Pt2CuAgBi4 (P2/m) by PET-MAD-S 1.6 (machine-learned potential) -> energy of mixing from PtAgBi2 and PtCuBi2 in the P-3m1 structure 15.05 meV/atom